| compound | space group | system | theory | remark | result |
|---|---|---|---|---|---|
| Mg$_{4}$CuZn | - | (100) slab, ca. 13 Å thick | LDA | - | E$_{vac}$ − E$_{F}$ 3.6 eV |
| In2Ga8P5Sb5 | Cm | neutral Sb vacancy (site 1 of 5), 40-atom cell, from the pure elements | HSE06 | doubtful | E$_{f}$ 2.6 eV |
| Cu$_{2}$InGaS$_{4}$ | I$\bar{4}$2m, No. 121 | Ag dopant on a Cu site ($\mathrm{Ag_{Cu}}$), 1/8 substitution | PBEsol | - | ΔE$_{sub}$ 0.5 eV |
| Co$_{2}$Ga$_{2}$Sn | P$\bar{3}$m1, No. 164 | neutral Co vacancy ($\mathrm{V_{Co}}$), 30 atoms/cell | PBEsol | - | average outward movement of the atoms coordinating the defect site 0.003 Å; maximum host-atom displacement 0.118 Å |
| Ba$_{2}$UCuO$_{6}$ | I4/m, No. 87 | (100) face, 5.7 Å thick film | CHGNet 0.3.0 (machine-learned potential) | - | specific surface energy 0.6 J m⁻² |
| MnRu$_{2}$As | P4/mmm, No. 123 | neutral As on the Ru site ($\mathrm{As_{Ru}}$), 32 atoms/cell | r²SCAN | - | D(E) averaged from about 0.4 eV below to about 0.4 eV above E$_{F}$ 0.535 states/eV per atom; degree of spin polarisation around E$_{F}$ 54.71 %; net spin magnetization integrated over the cell 30.88 μ_B; maximum spin magnetic moment on a single atom 3.680 μ_B |
| Nb$_{2}$O$_{3}$ | R$\bar{3}$, No. 148 | (0001) face, 9.6 Å thick film | N12-SX | - | computed direct gap E$_{g}$,dir 0.951 eV |
| MoAl$_{4}$ | Cm, No. 8 | Sn dopant on a Mo site ($\mathrm{Sn_{Mo}}$) (10-fold site), 1/6 substitution | r²SCAN | - | ΔE$_{sub}$ 3.0 eV |
| RbKAlF5 | Pmmm | Tl substituting for K, 1 in 4 | MACE-MPA-0 (machine-learned potential) | - | ΔE$_{sub}$ 2.2 eV |
| Nb2TeS2 | Cm | - | PBEsol | doubtful: the cell and its end members may not have kept one structure | mixing energy relative to Nb$_{2}$Te$_{3}$ and Nb$_{2}$S$_{3}$ in the C2/m structure 64.12 meV atom⁻¹ |
| Ta$_{2}$WMo$_{2}$Si$_{3}$ | C2/c, No. 15 | Hf dopant on a Ta site ($\mathrm{Hf_{Ta}}$), 1/8 substitution | MACE-MPA-0 (machine-learned potential) | - | ΔE$_{sub}$ -0.4 eV |
| UPTe | I4/mmm | (100) surface, 8.0 Å film | rVV10 | doubtful: it includes the strain energy of another functional's geometry | specific surface energy 0.9 J m⁻² |
| HfTi$_{5}$C$_{3}$ | C2/m, No. 12 | neutral C vacancy ($\mathrm{V_{C}}$) (site 4 of 4), 36 atoms/cell | HSE06 | - | D(E) averaged from about 0.4 eV below to about 0.4 eV above E$_{F}$ 0.466 states/eV per atom |
| SnSTe | R3m, No. 160 | Pb dopant on a Sn site ($\mathrm{Pb_{Sn}}$) (3-fold site), 1/8 substitution | PBEsol | - | ΔE$_{sub}$ 0.4 eV |
| TiRh$_{5}$Zn$_{2}$ | I4/mmm, No. 139 | (100) face, 7.8 Å thick film | PBEsol | - | computed bandgap energy 0.0 eV |
| BaTiO$_{3}$ | C222$_{1}$, No. 20 | Li dopant on a Ti site ($\mathrm{Li_{Ti}}$) (site 1 of 2), 1/6 substitution | PBEsol | - | ΔE$_{sub}$ 9.6 eV |